Simulation summary

1. 2H delafossite copper(I) aluminate: DFT-LDA computed lowest direct bandgap 2.526 eV